Computed values

Within r2SCAN on HSE06 geometries, a pair made of a Ti atom occupying a Hf lattice site and interstitial N in monoclinic HfO2 (P21/c, monoclinic) (charge 0, spin 1/2, about C1 symmetry, nucleus: O with 3 Hf at 2.05 to 2.09 Å, 3.17 Å from the atom with the most spin) (remark: this charge is never the stable one) is found to have a nuclear quadrupole coupling constant of ¹⁷O of -1.09 MHz and a Voronoi spin population of the atom of 0.030 electrons.
A Sc atom occupying an Y lattice site in cubic O3Y2 (charge +1, spin 1/2, on the Y site with 6 O at a mean 2.28 Å, about C1 symmetry, nucleus: O with 4 Y at 2.22 to 2.40 Å, 2.88 Å from the atom with the most spin) was studied in r2SCAN on HSE06 geometries, where its nuclear quadrupole coupling constant of ¹⁷O equals -2.08 MHz and its Voronoi spin population of the atom equals 0.118 electrons.
A Te atom occupying an O lattice site in α-quartz O2Si (charge +1, spin 1/2, about C1 symmetry, nucleus: O with 2 Si at 1.60 to 1.62 Å, 3.07 Å from the atom with the most spin) was studied in r2SCAN on HSE06 geometries, where its nuclear quadrupole coupling constant of ¹⁷O equals -4.73 MHz and its Voronoi spin population of the atom equals 0.026 electrons.
An Os atom occupying a Zr lattice site in baddeleyite (O2Zr) (charge +1, spin 3/2, about C1 symmetry, nucleus: O with 1 Os at 2.04 Å and 3 Zr at 2.23 to 2.52 Å, 2.04 Å from the atom with the most spin) was studied in r2SCAN on HSE06 geometries, where its nuclear quadrupole coupling constant of ¹⁷O equals -3.53 MHz and its Voronoi spin population of the atom equals 0.124 electrons.
Within r2SCAN on HSE06 geometries, a pair made of a Fe atom occupying a Ga lattice site and interstitial Li in β-Ga2O3 (C2/m, monoclinic) (charge +1, spin 5/2, on the Ga site with 6 O at a mean 2.00 Å, about C1 symmetry, nucleus: O with 3 Ga at 1.87 to 2.08 Å and 1 Fe at 2.11 Å, 2.11 Å from the atom with the most spin) is found to have a nuclear quadrupole coupling constant of ¹⁷O of -2.44 MHz and a Voronoi spin population of the atom of 0.087 electrons.
Within r2SCAN on HSE06 geometries, a pair made of a Sr atom occupying a La lattice site and an Y atom occupying a La lattice site in A-La2O3 (charge 0, spin 1/2, about C1 symmetry, nucleus: O with 1 Y at 2.24 Å, 1 Sr at 2.45 Å, 2 La at 2.45 to 2.68 Å and 1 O at 2.49 Å, 2.49 Å from the atom with the most spin) (remark: a lower, rearranged state exists) is found to have a nuclear quadrupole coupling constant of ¹⁷O of -6.94 MHz and a Voronoi spin population of the atom of 0.386 electrons.
Within r2SCAN on HSE06 geometries, an Ir atom occupying an In lattice site in bixbyite In2O3 (charge +2, spin 1, on the In site with 6 O at a mean 2.18 Å, about Ci symmetry, nucleus: O with 1 Ir at 2.02 Å and 3 In at 2.22 to 2.28 Å, 2.02 Å from the atom with the most spin, mean of 2 alike) is found to have a nuclear quadrupole coupling constant of ¹⁷O of -5.06 MHz and a Voronoi spin population of the atom of 0.024 electrons.
Within r2SCAN on HSE06 geometries, a Tc atom occupying a Zn lattice site in OZn (charge +2, spin 1/2, about Cs symmetry, nucleus: O with 1 Tc at 1.90 Å and 3 Zn at 2.05 to 2.10 Å, 1.9 Å from the atom with the most spin, mean of 2 alike) (remark: the ground state is unsure) is found to have a nuclear quadrupole coupling constant of ¹⁷O of 4.16 MHz and a Voronoi spin population of the atom of 0.013 electrons.
Co on Ti's site in anatase TiO2 (I41/amd) (charge -2, spin 3/2, about C2 symmetry, nucleus: O with 2 Ti at 1.86 to 1.87 Å and 1 Co at 2.13 Å, 2.13 Å from the atom with the most spin, mean of 2 alike) was studied in r2SCAN on HSE06 geometries, where its nuclear quadrupole coupling constant of ¹⁷O equals 1.20 MHz and its Voronoi spin population of the atom equals 0.053 electrons.
A pair made of a Mg atom occupying an Al lattice site and a Mg atom occupying an Al lattice site in α-Al2O3 (R-3c, rhombohedral) (charge 0, spin 1, about Ci symmetry, nucleus: O with 2 Al at 1.84 to 1.96 Å and 2 Mg at 2.01 to 2.25 Å, with the most spin, mean of 2 alike) was studied in r2SCAN on HSE06 geometries, where its nuclear quadrupole coupling constant of ¹⁷O equals -10.6 MHz and its Voronoi spin population of the atom equals 0.609 electrons.
Within PBEsol on HSE06 geometries, a pair made of a F atom occupying an O lattice site and interstitial H in O4SiZr (I41/amd, tetragonal) (charge -1, spin 1/2, about C1 symmetry, nucleus: O with 1 Si at 1.61 Å and 2 Zr at 2.19 Å, 2.19 Å from the atom with the most spin, the higher in isotropic coupling's size of 2 such) (remark: the sign means little, as η is near 1) is found to have a nuclear quadrupole coupling constant of ¹⁷O of 2.52 MHz.
Within r2SCAN on HSE06 geometries, a pair made of a F atom occupying an O lattice site and a F atom occupying an O lattice site in hexagonal GeO2 (charge -1, spin 1/2, about C1 symmetry, nucleus: O with 2 Ge at 1.72 to 1.82 Å, 1.82 Å from the atom with the most spin, the lower in isotropic coupling's size of 2 such) (remark: this charge is never the stable one) is found to have a nuclear quadrupole coupling constant of ¹⁷O of -6.98 MHz and a Voronoi spin population of the atom of 0.058 electrons.
A Tc atom occupying a Mg lattice site in MgO (charge 0, spin 1/2, about D4h symmetry, nucleus: O with 5 Mg at 2.07 to 2.12 Å and 1 Tc at 2.15 Å, 2.15 Å from the atom with the most spin, mean of 4 alike) was studied in r2SCAN on HSE06 geometries, where its nuclear quadrupole coupling constant of ¹⁷O equals -2.21 MHz and its Voronoi spin population of the atom equals 0.043 electrons.
Within r2SCAN on HSE06 geometries, a Cr atom occupying a Ti lattice site in tetragonal O3SrTi (I4/mcm, tetragonal) (charge 0, spin 1, about C1 symmetry, nucleus: O with 1 Ti at 1.92 Å, 1 Cr at 1.96 Å and 2 Sr at 2.68 to 2.69 Å, 1.96 Å from the atom with the most spin) (remark: some of the distortion may be the host's own) is found to have a nuclear quadrupole coupling constant of ¹⁷O of -2.80 MHz and a Voronoi spin population of the atom of 0.038 electrons.
Ga on Hf's site next to W on Hf's site in HfZrO4 (Pc) (polar orthorhombic phase, Hf and Zr in alternate (001) planes, charge 0, spin 1/2, about C1 symmetry, nucleus: O with 1 Ga at 2.07 Å, 2 Zr at 2.17 to 2.32 Å and 1 W at 2.21 Å, 2.21 Å from the atom with the most spin) was studied in r2SCAN on HSE06 geometries, where its nuclear quadrupole coupling constant of ¹⁷O equals -1.86 MHz and its Voronoi spin population of the atom equals 0.030 electrons.
An Au atom occupying a Sn lattice site in tetragonal rutile O2Sn (charge -1, spin 1, about D2h symmetry, nucleus: O with 2 Sn at 2.02 Å and 1 Au at 2.16 Å, 2.16 Å from the atom with the most spin, mean of 4 alike) was studied in r2SCAN on HSE06 geometries (remark: the ground state is unsure), where its nuclear quadrupole coupling constant of ¹⁷O equals 7.35 MHz and its Voronoi spin population of the atom equals 0.155 electrons.